formula, symmetry, system, theory, surface energy [J/m2]
Ba2MgAs2, Cmc21, "(100) surface, 6.8 Å film", DFT-PBEsol, 0.87
hexagonal Ti3Sn(10-11) surface, -, 3.4 Å thin film, DFT-r2SCAN, 1.94
FeCoPt4Ni2(100) surface, I4/mmm, 9.5 Å thin film, DFT-PBEsol, 2.51
Mg3Zr4(0001) surface, P6_3/m, 9.9 Å thin film, r2SCAN+rVV10, 1.46